Simulation summary

At the MACE-MPA-0 (machine-learned potential) level, MnTiSb2 in P-3m1 shows a K_0 of 59 GPa.
According to PET-OMat-S (machine-learned potential), HfZrNiP in P21/m has a K_0 of 156 GPa.
According to MACE-MPA-0 (machine-learned potential), Pb2Cd2Se3S in I4/mmm has a K_0 of 49 GPa.
At the SevenNet-0 (machine-learned potential) level, Sr2Pd4BiAsP2 in Amm2 shows a K_0 of 78 GPa.
According to PET-OMat-S (machine-learned potential), In7As6Sb in R3m has a K_0 of 47 GPa.
At the PET-OMat-S (machine-learned potential) level, Cd3WN4 in Pmn2_1 shows a K_0 of 110 GPa.
According to PBE+D3, zinc-blende InP in F-43m has a K_0 of 61 GPa. In the lab, InP (F-43m) shows a bulk modulus of 71 GPa (cubic).
At the PBE+D3(BJ) level, NiClI in R3m shows a K_0 of 27 GPa.